{"compound": "OH- and H-passivated Si(100)-2×1 (one of each per dimer, OH lining one side of the row and H the other)", "system": "N atom (in C12H31MoN4; bonded to 2 C and Mo; accepting an H bond from O) of reacted Mo(NtBu)2(NMe2)2 (turned into C12H31MoN4 (with H from the slab, on O)), coverage = 0.42/nm2", "method": "r2SCAN+rVV10", "remark": "the surface is metastable, as it has a lower form; other products may be lower", "d(N–C) [Å]": 1.46, "d(N–Mo) [Å]": 2.08, "acceptor···H separation in the H bond accepted from O–H [Å]": 1.61, "height z (z = 0 at the top heavy atom of the adsorbate-free surface) [Å]": 1.9}
{"compound": "TiN(111), with a full layer of O in the places of the next N, and H on one O in three", "system": "N atom (in C12H35HfN4; bonded to 2 C and Hf) of reacted Hf(NEtMe)4 (turned into C12H35HfN4 (with H3 from the slab, on O)), coverage 0.62 per nm²", "method": "r2SCAN+rVV10", "remark": "an idealized termination; other products may be lower", "d(N–C) [Å]": 1.45, "d(N–Hf) [Å]": 2.08, "height z (z = 0 at the top heavy atom of the adsorbate-free surface) [Å]": 4.3}